Computed values

formula  case  functional  remark  result
Ru(CH3NC(CH3)NCH2)(Me-amd)(CO)2 adsorbed on Ru(10-11)  Me-amd: N,N'-dimethylacetamidinate  rev-vdW-DF2  -  maximum Ru–C bond distance in the adsorbate 1.97 Å; maximum C–O bond distance in the adsorbate 1.24 Å
RuCl(CO)3(ads) on RuAl(100) with Al termination  -  rev-vdW-DF2  some starts fell apart, so it may be short-lived  maximum Ru–C bond distance in the adsorbate 2.08 Å; maximum C–O bond distance in the adsorbate 1.41 Å; d_Ru–Cl of the adsorbed species 2.61 Å